Computed values

LiBaCuS<sub>2</sub> (P4/nmm) by HSE06 → calculated min. direct gap 1.72 eV
Cs<sub>4</sub>PbSn<sub>3</sub> (Cc) by r2SCAN → decomposition energy (negative if stable) 10 meV atom⁻¹
Rb<sub>4</sub>CoH<sub>6</sub> (Im-3m) by r2SCAN → formation enthalpy -0.19 eV atom⁻¹
RbLu<sub>2</sub>OF<sub>5</sub> (Pm) by r2SCAN → volume per atom 13.3 Å3/atom
Ca(OH)<sub>2</sub>·H<sub>2</sub>O (Pmc2<sub>1</sub>) by r2SCAN+D3 → net magnetic moment μ 0.00 Bohr magnetons per atom
La<sub>2</sub>OsIr<sub>3</sub>Si<sub>4</sub> (C222) by PBE → rigidity modulus 99.1 GPa, Young modulus 243 GPa
FeB<sub>3</sub>O<sub>6</sub> (P6<sub>3</sub>/mmc) by r2SCAN+U → calculated density 2.42 g cm⁻³, decomposition energy (negative if stable) 81 meV atom⁻¹
Li<sub>3</sub>Sc<sub>4</sub>Pt<sub>4</sub>Si<sub>4</sub> (P-43m) by r2SCAN → volume per atom 15.6 Å3/atom